Calculated properties

- Zr$_{2}$CaO$_{5}$ in No. 15: r²SCAN ΔH$_{f}$ -3.54 eV atom⁻¹
- Ta$_{8}$KB$_{2}$Te$_{8}$ in No. 8: r²SCAN calculated band gap E$_{g}$ 0.00 eV
- Nb$_{5}$Ge$_{3}$B in No. 193: r²SCAN G-modulus 120 GPa, tensile modulus 299 GPa
- Li3Cd2SbO6 in Fddd: DD-r2SCANH with spin-orbit coupling DD-r²SCANH direct–fundamental gap difference E$_{g}$,dir − E$_{g}$ 0.13 eV
- AuPtIr$_{3}$Ta in No. 12, (001) facet: r²SCAN vacuum work function 5.18 eV
- MoKO$_{3}$ in No. 63: r²SCAN net spin moment 0.00 Bohr magnetons per atom
- Ga$_{3}$LiAs$_{2}$Te$_{2}$ in No. 216: r2SCAN+rVV10 G-modulus 26 GPa, tensile modulus 66 GPa
- K3Y5Bi4Se2 in R-3m: r2SCAN+rVV10 mean atomic volume 36.0 Å3/atom
- Al$_{4}$Ge$_{3}$O$_{12}$ in No. 18: r2SCANh mean atomic volume 9.7 Å3/atom
- Nb$_{3}$TaCd$_{4}$O$_{14}$ in No. 166: r²SCAN ΔH$_{f}$ -2.39 eV atom⁻¹
- Cu$_{5}$O$_{4}$Cl in No. 11, (201) facet: r2SCAN+U+rVV10 vacuum work function 6.10 eV
- Zn$_{4}$Ir$_{2}$Ni$_{3}$GeSb in No. 65: r²SCAN decomposition energy ΔE$_{d}$ (compound minus competing phases) 131 meV/atom, Fermi-level density of states 0.33 per eV per atom
- WO3 in P212121: r2SCAN+U mass per unit volume 5.71 g/cm³, decomposition energy ΔE$_{d}$ (compound minus competing phases) 25 meV/atom [observed: WO3 (monoclinic, P21/c): density 7.2 g/cm³]
- VCrO$_{4}$ in No. 65: r²SCAN mass per unit volume 4.82 g/cm³, decomposition energy ΔE$_{d}$ (compound minus competing phases) 69 meV/atom, cohesive energy 5.68 eV atom⁻¹, Fermi-level density of states 0.33 per eV per atom
- Ti$_{4}$K$_{2}$Cs$_{16}$O$_{17}$ in No. 2: r²SCAN compression modulus 24 GPa
- ZrCrO$_{5}$ in No. 62: r²SCAN net spin moment 0.00 Bohr magnetons per atom
- Mo$_{6}$Ta$_{9}$CsN$_{18}$ in No. 189: r2SCAN+rVV10 calculated band gap E$_{g}$ 0.00 eV
- stishovite (SiO2) in P42/mnm, (310) surface: r²SCAN γ$_{surf}$ 1.66 J/m2 [observed: SiO2 (phase not stated): mean surface energy 0.287 J/m²]
- Na2BaCu2Mo3O12 in I41/acd: HSE06 calculated band gap E$_{g}$ 2.49 eV
- TiGe23N32 in R-3m: r2SCANh calculated band gap E$_{g}$ 2.91 eV
- TaRuBa$_{2}$O$_{6}$ in No. 225: r²SCAN ΔH$_{f}$ -2.75 eV atom⁻¹
- BaCN2 in I4/mcm, B on C's site: the study of a defect (r2SCAN, against HSE06's band edges, with one trapped carrier's self-interaction removed) E$_{form}$ (mid-gap Fermi level, growth conditions favoring the defect) 1.37 eV
- Sc2HfGe4Se9 in P-1: r2SCAN+rVV10 G-modulus 30 GPa, tensile modulus 72 GPa
- Sr5Au2O7 in C2/m: r²SCAN ΔH$_{f}$ -2.19 eV atom⁻¹